First-principles data

Q: What does HISS give for ScMoSnN (space group P-6m2)?
A: The density of states within about 0.2 eV of the Fermi level is 0.306 states/eV per atom.

Task: estimate the PET-OMAD-S (machine-learned potential) result for trigonal Al6N3PAs2 (space group P31m).
Answer: shear modulus (Hill average) 36.43 GPa, Young's modulus (Hill average) 98.12 GPa, elastic constant C11 141.1 GPa, elastic constant C12 79.58 GPa, elastic constant C13 79.42 GPa and elastic constant C33 219.1 GPa